monoclinic Rh4GeSb3 (space group Pm, No. 6) was studied in r2SCAN meta-GGA, where its Drude plasma energy ħΩ_p equals 3.19 eV, its r.m.s. Fermi speed equals 4.27 ×10⁵ m/s, its λ × ρ0 equals 23.7 ×10⁻¹⁶ Ω m², its smallest principal plasma frequency equals 2.65 eV, its maximum plasma frequency equals 3.86 eV and its resistivity–mean free path product along the best axis equals 18.2 ×10⁻¹⁶ Ω m².

orthorhombic CrSc2C3 (space group Pbam, No. 55) was studied in r2SCAN meta-GGA, where its Drude plasma energy ħΩ_p equals 2.72 eV, its r.m.s. Fermi speed equals 3.08 ×10⁵ m/s, its λ × ρ0 equals 21.4 ×10⁻¹⁶ Ω m², its smallest principal plasma frequency equals 1.74 eV, its maximum plasma frequency equals 3.91 eV and its resistivity–mean free path product along the best axis equals 10.9 ×10⁻¹⁶ Ω m².